When neutral interstitial B in tetragonal Ni6TlAlN2 (P4/mmm) (40-atom supercell, referenced to the pure elements) is calculated with PBEsol, the ΔEf is 1.22 eV.

When a neutral Ca vacancy (6-fold site) in Ca3BN3 (P4/mmm) (28-atom cell, from the pure elements) is calculated with PBEsol (remark: doubtful: it includes the strain energy of another functional's geometry), the ΔEf is 5.37 eV.

We ran r2SCAN+D3(BJ) on a neutral Te antisite on the Se site in hexagonal WSeTe (P63mc) (24-atom supercell, referenced to the pure elements) and found that its ΔEf is 0.77 eV.

When a neutral vacancy on the W sublattice (next to 4 Mo and 4 W) in tetragonal W4Mo3 (I4/mmm) (35-atom supercell, W-rich conditions) is calculated with PBEsol (remark: doubtful), the ΔEf is 3.30 eV.

We ran PBEsol on a neutral vacancy on the Zn sublattice (4-fold site) in monoclinic NaScZn4N4 (P2/m) (30-atom supercell, referenced to the pure elements) and found that its ΔEf is 2.28 eV.

We ran LDA on a neutral Te antisite on the In site in rhombohedral ordered In0.5Ga0.5Te (R-3m) (28-atom supercell, referenced to the pure elements) (remark: doubtful: it includes the strain energy of another functional's geometry) and found that its ΔEf is 0.77 eV.

When a neutral Li interstitial in Pb2SnSe3 (P-3m1) (24-atom cell, from the pure elements) is calculated with PBEsol, the ΔEf is -0.22 eV.

We ran SevenNet-l3i5 (machine-learned potential) on a neutral vacancy on the Sn sublattice in tetragonal zinc tin phosphide (ZnSnP2) (P-4m2) (32-atom supercell, referenced to the pure elements) and found that its ΔEf is 3.34 eV.

When a neutral vacancy on the Cd sublattice in tetragonal ordered Zn0.5Cd0.5Te (I-42d) (32-atom supercell, referenced to the pure elements) is calculated with MACE-MPA-0 (machine-learned potential), the ΔEf is 1.48 eV.

We ran PET-MAD-S 1.6 (machine-learned potential) on a neutral Hg vacancy in CdHgSeTe (P3m1) (36-atom cell, from the pure elements) and found that its ΔEf is 1.79 eV.

When a neutral vacancy on the Al sublattice (next to 6 Al, 4 Ir and 4 Ni) in tetragonal IrPtNiAl3 (P4mm) (24-atom supercell, referenced to the pure elements) is calculated with PBE (remark: doubtful: it includes the strain energy of another functional's geometry), the ΔEf is 2.26 eV.

When a neutral Te antisite on the Pt site in moncheite (platinum ditelluride) (27-atom supercell, Te-rich conditions) is calculated with r2SCAN+D3(BJ) (remark: doubtful), the ΔEf is 0.99 eV.

When a neutral vacancy on the Ir sublattice in tetragonal LaIrSi3 (I4mm) (25-atom supercell, referenced to the pure elements) is calculated with PET-OMat-S (machine-learned potential), the ΔEf is 3.89 eV.

When a neutral vacancy on the Zr sublattice in tetragonal Zr2N (P42/mnm) (24-atom supercell, Zr-rich conditions) is calculated with SevenNet-0 (machine-learned potential), the ΔEf is 2.86 eV.

When neutral interstitial H in trigonal Hf3SSe5 (P3m1) (36-atom supercell, referenced to the pure elements) is calculated with r2SCAN+rVV10 (remark: doubtful: it includes the strain energy of another functional's geometry), the ΔEf is 1.01 eV.

When a neutral vacancy on the Cd sublattice in rhombohedral CdBe3SSe3 (R3m) (32-atom supercell, referenced to the pure elements) is calculated with MACE-MPA-0 (machine-learned potential), the ΔEf is 1.31 eV.